First-principles data

- rhombohedral germanium monotelluride, no spin: r²SCAN+rVV10 ΔEf 0.0 eV/atom [lab value: GeTe (R3m): formation enthalpy -32.64 kJ/mol (298 K)]
- monoclinic Ga16 Mg7 Se16 Sn1 Te16 [C2, no. 5]: HSEsol ΔEf -0.7 eV/atom
- rhombohedral B1 O3 Tl1 [R-3c, no. 167]: DFT-r2SCAN ΔEf -1.7 eV/atom
- RbLaSe4 [P4/nbm]: r²SCAN+rVV10 ΔEf -1.4 eV/atom
- monoclinic Al3 Co7 [C2/m, no. 12]: DFT-r2SCAN ΔEf -0.3 eV/atom
- cubic Ag3 La3 Sb4 [I-43d, no. 220]: DFT-r2SCAN ΔEf -0.9 eV/atom
- tetragonal B2 Mo2 Ta1 [P4/mbm, no. 127]: DFT-r2SCAN ΔEf -0.5 eV/atom
- orthorhombic BaTiO3 (barium titanium oxide) [Amm2, no. 38]: DFT-r2SCAN ΔEf -3.4 eV/atom [lab value: BaTiO3 (P4mm): formation enthalpy -1647 kJ/mol (298 K)]